Simulation summary

[PBEsol+U] NiV2O6 (Amm2), (010) surface, 8.0 Å film (remark: doubtful: it includes the strain energy of another functional's geometry): surface formation energy = 0.60 J/m^2
[PBEsol] orthorhombic TiPt2Ga (Pmmn): electronic density of states near the Fermi level (within about 0.4 eV) = 0.569 states/eV per atom
[r²SCAN+rVV10] trigonal Si3GeSn2 (P3m1), lead incorporated on the silicon sublattice (site 5 of 6), 1 in 18: electronic density of states near the Fermi level (within about 0.4 eV) = 0.170 states/eV per atom
[PBEsol] orthorhombic SrHfO3 (Cmcm), ruthenium incorporated on the strontium sublattice (4-fold site), 1 in 8 (remark: doubtful): maximum site-projected spin moment = 2.608 μB
[rev-vdW-DF2] Pd2Si (P-62m): electronic density of states near the Fermi level (within about 0.4 eV) = 0.224 states/eV per atom
[MS-PBEl] hexagonal ZrCr6Ge6 (P6/mmm) (remark: doubtful: it includes the strain energy of another functional's geometry): formation energy = -0.18 eV/atom
[WC] tetragonal NbNi (P4/mmm): electronic density of states near the Fermi level (within about 0.2 eV) = 0.916 states/eV per atom, mean Fermi velocity ⟨v_F⟩ = 4.432 10⁵ m/s
[r2SCAN] WPd6Zn (P4/mmm), neutral Pd-on-W antisite, 32-atom cell: electronic density of states near the Fermi level (within about 0.4 eV) = 0.622 states/eV per atom